First-principles data

According to HSE06@PBE, the In2AlP2As(11-20) surface (space group P3m1) (8.3 Å thick film) has a calculated smallest direct gap of 2.007 eV.